{"formula": "ε-Fe2N-type W2C", "case": "substitutional S impurity at the C site (S_C) (site 1 of 2), 1 in 9", "xc": "PET-OMat-S (machine-learned potential)", "substitution energy E_sub [eV]": 2.56}
{"formula": "BiSb3S3Te3", "sg": "Cm", "case": "freestanding sheet, 1 layer", "xc": "PBEsol+D3", "remark": "doubtful", "ionisation energy [eV]": 5.16}
{"formula": "Hf2Zr3N5", "sg": "C2/m", "case": "(100) surface, 4.6 Å film", "xc": "r²SCAN+SOC", "D(E) averaged from about 0.2 eV below to about 0.2 eV above EF [states/eV per atom]": 0.198}
{"formula": "wurtzite AlN(11-20) surface", "case": "9.4 Å film", "xc": "PBE0@PBE", "computed Eg^dir [eV]": 4.911, "experiment": "bulk AlN (2H, P63mc): band gap = 6.2 eV (direct)"}
{"formula": "ZrNCl", "sg": "R-3m", "case": "freestanding sheet, 2 layers", "xc": "PBE+D3(BJ)", "ionisation energy [eV]": 6.59}
{"formula": "1T-PtSe2", "case": "freestanding sheet, 3 layers", "xc": "PBEsol", "remark": "doubtful", "D(E) averaged from about 0.2 eV below to about 0.2 eV above EF [states/eV per atom]": 0.178}
{"formula": "layered hexagonal ScN(11-20) surface", "case": "5.5 Å film", "xc": "PBEsol", "E_vac − E_CBM [eV]": 2.17}
{"formula": "TiTaNbC3", "sg": "I4mm", "case": "neutral Ti vacancy (V_Ti), 30-atom cell, from the pure elements", "xc": "revTPSS", "remark": "doubtful: it includes the strain energy of another functional's geometry", "defect formation energy [eV]": 6.27}
{"formula": "Ag3Cu2In", "sg": "P-6m2", "case": "substitutional Pd impurity at the Ag site (Pd_Ag) (next to 12 Ag), 1 in 12", "xc": "PBEsol", "substitution energy E_sub [eV]": -0.23}
{"formula": "BiSbTe3", "case": "neutral Te vacancy (V_Te) (next to 2 Bi and 1 Sb) in a sheet, 20-atom cell", "xc": "PBEsol", "thickness d from the bottommost to the topmost atom [Å]": 7.380, "mean outward NN displacement Δr around the defect [Å]": -0.075, "largest displacement of a host atom [Å]": 0.201}
{"formula": "HfZrTaS6", "sg": "Cm", "xc": "PET-OMAD-S (machine-learned potential)", "remark": "doubtful: it includes the strain energy of another functional's geometry", "enthalpy of formation [eV/atom]": -1.41}
{"formula": "MnGaGe(100) surface", "sg": "P4/nmm", "case": "7.9 Å film", "xc": "PBEsol", "total magnetic moment per atom [μB/atom]": 0.88}